Simulation summary

amorphous In-Ga-Zn-O (In:Ga:Zn = 4:2:3), hydroxyl's H at interstitial H (charge +1)
functional: HSE06 on r2SCAN geometries
remark: such values missed their lab check, which had only other elements; a learned potential made the glass; some sites aren't minima in HSE06; some sites include a lasting rearrangement of the glass
absolute ²H quadrupole coupling constant C_Q, averaged over 23 sites: 0.229 MHz
smallest absolute ²H quadrupole coupling constant C_Q among 23 sites: 0.135 MHz
max. absolute ²H QCC (C_Q, 23 sites): 0.301 MHz
²H NQCC (C_Q) magnitude scatter (1σ, N = 23 sites): 0.049 MHz
site-averaged ²H NMR quadrupolar coupling magnitude C_Q (6 sites whose oxygen is bonded to 2 indium and 1 zinc neighbours): 0.208 MHz
size of the quadrupole coupling C_Q of ²H (mean over the 3 sites where its O is bonded to 3 In): 0.254 MHz

bare Ru(0001), reaction [C6H17N2Si]* + Ru(dmbd)(CO)3 → [C6H17N2Si]Ru(dmbd)(CO)2* + CO (Ru(dmbd)(CO)3 = tricarbonyl(2,3-dimethylbutadiene)ruthenium) at a full inhibitor layer of bis(dimethylamino)dimethylsilane (bound by SiMe2(NMe2)2 → SiC6H17N2* + ½ H2; 1.9 per nm²), 1.57 nm² cell
functional: r2SCAN+rVV10
remark: not checked against measurements
E(adsorbed products) − E(separated reactants): 0.72 eV
ΔE_r for non-interacting reactants going to non-interacting products: 0.93 eV

first intermediate in the aqueous cleavage of the Si-Si bond of SiH(OSiH3)(SiH3)-SiH3 (a cluster model of silicon's native oxide) by HF2⁻, 3 further explicit waters, etchant at 1 mol/L, associative path; at this point: adduct
functional: B3LYP-D4/C-PCM
length of the Si–Si bond to the leaving group: 2.352 angstrom
length of the new Si-F bond: 1.916 angstrom
angle between the newly formed bond and the leaving-group bond: 84 degrees

gas-phase reaction Fe(cod)(CO)3 → Fe(CO)3 + cod, cod: 1,5-cyclooctadiene
functional: a collision-limit estimate on PBE0-D3(BJ)
remark: not checked against measurements
log10(k∞,max/s⁻¹) at 200 °C: 1.0
log10(k∞,max/s⁻¹) at 300 °C: 4.6
log10(k∞,max/s⁻¹) at 400 °C: 7.1

gas-phase DEA channel Hf(NH2)2 + e⁻ → Hf(NH2) + NH2⁻
functional: PBE0-D3(BJ)//ωB97X-D3(BJ)
remark: not checked against measurements; the spin-orbit correction may lower a closed shell slightly too much
0 K thermochemical limit for the reaction: 3.81 eV

a-SiCN:H with 39 at.% H (modeled as Si36N22C28H54), reaction Si-C + NH3 → Si-NH2 + H-C of one molecule with one Si-C bond, single site selected for a low product, r(Si–C) = 1.89 Å, 1 H + 1 N + 2 C on the attacked Si, 1 H + 3 Si on the leaving C, angles to the bond 90°/110°/146°
functional: transition-state theory on r2SCAN+rVV10
remark: not checked against measurements; the glass is a bond-switching model; rough, as the saddle's unstable mode wasn't resolved; no tunnelling or back reaction
log10 of the attempt frequency in s⁻¹ at 25 °C, including the zero-point energy factor: 9.7
lg k at 400 °C (rate constant k in s⁻¹, reactant molecule already beside the bond): -4.5
log10 of the number of reactions per bond per second at 400 °C when equilibrated with the gas at 1 bar: -6.6
log10 of the attempt frequency in s⁻¹ at 400 °C, including the zero-point energy factor: 9.8
lg k at 900 °C (rate constant k in s⁻¹, reactant molecule already beside the bond): 1.6
log10 of the number of reactions per bond per second at 900 °C when equilibrated with the gas at 1 bar: -1.5

dissociation of MoOClI⁻ into MoClI and O⁻ in the gas phase
functional: ωB97M-V//ωB97X-D3(BJ)
remark: not checked against measurements; unsure, as CCSD(T) disagrees
D(0 K): 7.36 eV

amorphous gallium zinc oxide with an atomic Ga:Zn ratio of 1:1, O atom (neighbours Ga at 1.84 Å (which has 3 O), Ga at 1.87 Å (4 O), Zn at 2.09 Å (5 O); 2.57 Å from the defect) at an O vacancy (charge +1; the missing O was bonded to 2 Ga and 2 Zn; nearest metals Zn at 1.9 Å, Ga at 2.0 Å, Ga at 2.5 Å, Zn at 2.6 Å and Zn at 3.1 Å)
functional: LAK on r2SCAN geometries
remark: a learned potential made the glass; this form is never the stable one in HSE06
s contribution to the local spin moment in the PAW sphere: 0.006 electrons
p-orbital spin population in the atom's PAW sphere: 0.043 electrons

tetragonal rutile SnO2, directionally averaged
functional: HSE06 (partly with r2SCAN force constants) + Boltzmann transport (3- and 4-phonon scattering)
remark: not checked against measurements
κ_ph at 300 K for monoisotopic material: 50.3 W m⁻¹ K⁻¹

gas-phase dissociative electron attachment e⁻ + Sn(CH2tBu)Cl3 → SnCl3⁻ + CH2tBu
functional: r2SCAN-D4//ωB97X-D3(BJ)
remark: not checked against measurements
0 K thermochemical limit for the reaction: -1.41 eV

Hf2Si2O5N2 (amorphous), reaction Si-N + H2O → Si-OH + H-N of one molecule with one Si-N bond, attack at Si bearing 2 O and 2 N, one 1.7 Å bond chosen as representative, leaving N attached to 3 Si with its other bonds 122° and 123° from it
functional: PBE0-D3(BJ) on r2SCAN+rVV10 geometries
remark: not checked against measurements; a learned potential made the glass; other bonds change too; the search is unsure in glasses with a metal
initial-state energy (molecule next to the bond) referenced to the free gas and the bare glass: -1.44 eV

pristine Al(111), F atom (bonded to Al of the surface) of reacted CF2 (split into CF (on Al) and F (on Al)), surface concentration Γ = 0.91 nm⁻²
functional: r2SCAN on r2SCAN+rVV10 geometries
remark: other products may be lower
initial-state Bader charge of F (no core hole): -0.89 e
Bader charge of F with the core hole (hole charge included): -0.08 e
number of electrons gained by the adsorbate on core-hole formation from Bader analysis, which overestimates the charge transfer: 0.23

the reaction cyclo[CCHCHCHCHCH]* → cyclo[CCCHCHCHCH]* + H* on Ir(111)
functional: RPBE//rev-vdW-DF2
E_a from the adsorbed reactant: 0.51 eV

gas-phase dissociative electron attachment e⁻ + SiH3(OiPr) → SiH3 + OiPr⁻
functional: CCSD(T)//ωB97X-D3(BJ)
remark: not checked against measurements
0 K thermochemical limit for the reaction: 2.97 eV

isolated Ru adatom on 2 ML of pseudomorphic Cu on Rh(111)
functional: GGA-PBEsol
remark: the added element's arrangement is assumed
shortest interatomic distance to Cu at the equilibrium adsorption site (lowest in energy): 2.31 angstrom
h_ad at the global-minimum site (zero at the clean surface's outermost atom): 1.03 angstrom
Bader charge at the most stable site: -0.08 e
magnitude of the Hirshfeld atomic spin population N↑ − N↓ of the adatom at the minimum-energy site: 1.49 Bohr magnetons

MoP (space group P-6m2), free-standing 0.48 nm diameter [0001] nanowire, 4 atoms per repeat, as Mo2P2
functional: PBEsol on rescaled r2SCAN geometries
remark: this method missed its lab check on elements' work functions; partly reconstructed from the ideal cut; counted from a Fermi level inside its gap
work function: 3.84 eV

MoAs2 (space group C2/m), r2SCAN structure, axes b < c < a
functional: LAK + Boltzmann transport with a constant mean free path
remark: the same calculation in r2SCAN missed its lab check; so anisotropic that a polycrystal's value can lie far from the mean
295 K Hall concentration (unsigned, from the mean Hall coefficient): 4.69 ×10²² cm⁻³
Hall mobility μ_H at 295 K per nanometer of mean free path: 0.445 cm² V⁻¹ s⁻¹

amorphous InGaZnO4 (cooled at 270 K/ps), O atom (bonded to 2 Ga and 1 Zn; 2.67 Å from the defect) at an O vacancy holding one H (charge -1; as H on metal; the missing O was bonded to 1 In, 1 Ga and 2 Zn; nearest metals Ga at 1.9 Å, In at 2.2 Å, Zn at 2.2 Å, Zn at 2.7 Å and Zn at 3.6 Å)
functional: r²SCAN
remark: such values missed their lab check; a learned potential made the glass; it may ionize in a larger cell; metals trap two of the electrons, and in HSE06 such forms are almost never as stable as charge +1
¹⁷O NMR quadrupolar coupling parameter C_Q: 4.78 MHz
EFG tensor asymmetry: 0.16

bare TiN(100), W atom (bonded to 6 F, and to N of the surface) of intact adsorbed WF6, coverage 0.86 per nm²
functional: PBEsol ΔSCF on r2SCAN+rVV10 geometries
remark: its lab check passed, but had no case like this; its calibration, in a metal, may not carry over; less sure for a transition metal in a compound
W 4f7/2 binding energy (referenced to the Fermi level, calibrated to one measured line): 33.69 eV

gas-phase dissociative electron attachment e⁻ + Pt(CO)2(CNMe) → Pt(CO)2 + CNMe⁻ (as loosely held pieces), CNMe: methyl isocyanide
functional: r2SCAN-D4//ωB97X-D3(BJ)
remark: not checked against measurements
0 K thermochemical limit for the reaction: 1.51 eV

gaseous BMe2(NCO)
functional: PBE0-D3(BJ)
permanent electric dipole moment: 2.18 D
HOMO energy level: -8.11 eV
theoretical HOMO/LUMO gap, ΔE_H-L: 7.13 eV
E_ZPVE: 238.5 kJ/mol
standard absolute molar entropy, 298 K: 358 J/(mol K)
harmonic wavenumber of the strongest infrared band: 2407 1/cm

bare RuAl(110), surface Ru atom (bonded to 6 Al and 4 Ru, and to Cl of the adsorbate; 0.1 Å above the adsorbate-free surface's top heavy atom; one of 2 alike) beside reacted SiCl2 (split into ClSi (on Al and Ru) and Cl (on Al and Ru)), coverage 1.00 per nm²
functional: RPBE ΔSCF on r2SCAN+rVV10 geometries
remark: its lab check passed, but had no case like this; its calibration, in a metal, may not carry over; other products may be lower
Ru 3d5/2 binding energy (referenced to the Fermi level, calibrated to one measured line): 278.69 eV

hydroxylated monoclinic HfO2(-111) with 2.3 terminal and 2.3 bridging OH/nm², reaction O-H* + SiMe3(OMe) → O-SiMe3* + MeOH (first ligand exchange), surface cell area 1.31 nm²
functional: rev-vdW-DF2//r2SCAN+rVV10
remark: not checked against measurements
ΔE_ads before reaction (negative if bound): -1.10 eV
energy change on going from the separated reactants to the separated products: 0.07 eV
ΔE_rxn from the separated reactants to the separated products, at the most favourable site found: -0.43 eV
reaction energy ΔE, separated reactants → adsorbed products (before desorption): -0.91 eV
energy cost of desorbing the gaseous product from the surface: 0.98 eV

rutile TiO2, Cu interstitial (Cu(i))
functional: DD-RSH-CAM
nearest-neighbour Cu–O distance, charge state +3: 1.83 angstrom
nearest-neighbour Cu–O distance, charge state +2: 1.83 angstrom
nearest-neighbour Cu–O distance, charge state 0: 1.94 angstrom